1. HF attack on the Hf-O bond of the cluster Hf(OH)3-OY(OH)2(H2O) representing doped or mixed HfO2, aqueous phase, explicit solvation by 3 further H2O, 1 mol dm⁻³ etchant, mechanism in which the metal first coordinates the new ligand: PBE0-D3(BJ)/SMD//B3LYP-D4 (remark: this method missed its lab check; the change with temperature is unreliable; a structure keeps a stray imaginary mode; the metal has fewer neighbors than in many solids, so may react far more easily than its film; the metal may hold too few waters; ωB97M-V's barriers on metals are below measured ones; forms with a further bridge, which can be much lower, were left out) log10 of the per-bond transition state theory rate in s⁻¹ at 80 °C in 1 M etchant 5.6
2. aqueous oxidation of the Si-Si bond of SiH2(NH2)-SiH3 (a cluster model of silicon-rich nitride) by H2O2, stepwise oxidation mechanism, 3 additional explicit waters, etchant concentration 1 mol/L: PBE0-D3(BJ)/SMD//B3LYP-D4 (remark: this method missed its lab check; the change with temperature is unreliable; probably overstates the barrier, as another protonated group would leave first) log10 of the per-bond transition state theory rate in s⁻¹ at 80 °C in 1 M etchant 2.7
3. the aqueous cleavage of the In-O bond of InF2(H2O)-OIn(OH)2(H2O) (a cluster model of In2O3) by OH⁻, 3 further explicit waters, etchant at 1 mol/L, hydrolysis: PBE0-D3(BJ)/SMD//B3LYP-D4 (remark: this method missed its lab check; the change with temperature is unreliable; the metal has fewer neighbors than in many solids, so may react far more easily than its film; the metal may hold too few waters; ωB97M-V's barriers on metals are below measured ones; forms with a further bridge, which can be much lower, were left out) log10 of the per-bond transition state theory rate in s⁻¹ at 80 °C in 1 M etchant 8.8
4. hydrolytic Ge–H scission in GeH3-H by H3O⁺ under acidic aqueous conditions, extra explicit H2O: 3, etchant: 1 mol/L, pathway: direct, no adduct: DLPNO-CCSD(T)/CBS//B3LYP-D4 plus ωB97M-V/SMD solvation (remark: this method missed its lab check; the change with temperature is unreliable; ωB97M-V's barriers for Ge and SiGe are far above those from measured etch rates) log10 of the per-bond transition state theory rate in s⁻¹ at 80 °C in 1 M etchant -11.2, log10 of the per-bond transition state theory rate in s⁻¹ at 160 °C in 1 M etchant -8.1
5. wet-etch step in which aqueous HF2⁻ and NH4⁺ together break the Ge-Si bond of the SiGe model GeH2(OH)-SiH3, 3 additional explicit water molecules, 1 M preassociated etchant, direct pathway without adduct formation: ωB97M-V/C-PCM//B3LYP-D4 (remark: this method missed its lab check; the change with temperature is unreliable; ωB97M-V's barriers for Ge and SiGe are far above those from measured etch rates) log10(k_Eyring/s⁻¹) per bond at 80 °C with 1 mol/L pre-associated etchant -11.2
6. cleavage of the Si–O bond in Si(CH3)2(OH)-OSiH3, a molecular model of low-k organosilicate glass, by the H2PO4⁻ ion in water, associative attack at 1 molar etchant, with 3 more water molecules included explicitly: PBE0-D3(BJ)/SMD//B3LYP-D4 (remark: this method missed its lab check; the change with temperature is unreliable) log10 of the per-bond transition state theory rate in s⁻¹ at 80 °C in 1 M etchant -3.2, log10 of the per-bond transition state theory rate in s⁻¹ at 160 °C in 1 M etchant -2.0
7. the aqueous cleavage of the Si-O bond of Si(CH3)2(OH)-OSi(OH)3 (a cluster model of a low-k organosilicate) by HF with HCl, 3 further explicit waters, etchant at 1 mol/L, its parts already together, associative path: r2SCAN-D4/SMD//B3LYP-D4 (remark: this method missed its lab check; the change with temperature is unreliable) log10(k_Eyring/s⁻¹) per bond at 80 °C with 1 mol/L pre-associated etchant 3.7
8. acid hydrolysis of the Al–N bond in the AlN cluster model AlCl2(H2O)-NH2 by aqueous H3O⁺, explicit solvation by 3 extra waters, 1 molar etchant, hydrolytic mechanism: r2SCAN-D4/SMD//B3LYP-D4 (remark: this method missed its lab check; the change with temperature is unreliable; the metal has fewer neighbors than in many solids, so may react far more easily than its film; the metal may hold too few waters; ωB97M-V's barriers on metals are below measured ones) log10 of the per-bond transition state theory rate in s⁻¹ at 80 °C in 1 M etchant 4.4, log10 of the per-bond transition state theory rate in s⁻¹ at 160 °C in 1 M etchant 5.0